We ran DFT-PBE on a (110)-oriented surface of WMoN in P2/m (4.9 Å slab) and found that its specific surface energy is 1.68 J/m^2.
When the (0001) surface of ilmenite-type ZnSnO3 in R-3 (14.0 Å film) is calculated with SevenNet-l3i5 (machine-learned potential), the specific surface energy is 0.33 J/m^2.
We ran MEAM (force field) on a (010)-oriented surface of Fe₃CoNi₂ in C2/m (7.2 Å slab) and found that its specific surface energy is 2.12 J/m^2.
When a (010)-oriented surface of AgAlSSe in Cc (8.3 Å slab) is calculated with PET-OMAD-S+D3(BJ) (machine-learned potential), the specific surface energy is 0.70 J/m^2.
When the (001) surface of CoNiAl2 in P21 (13.7 Å film) is calculated with WC, the specific surface energy is 2.83 J/m^2.
We ran vdW-DF on a (100)-oriented surface of monoclinic GaAlO₃ (11.8 Å slab) (remark: doubtful: it includes the strain energy of another functional's geometry) and found that its specific surface energy is 0.85 J/m^2.
We ran DFT-PBEsol on a (11-20)-oriented surface of TiSiC₂ in P6₃mc (6.4 Å slab) and found that its specific surface energy is 2.17 J/m^2.
When a (11-20)-oriented surface of MgCuZnO₃ in P3m1 (8.0 Å slab) is calculated with DFT-PBEsol, the specific surface energy is 1.04 J/m^2.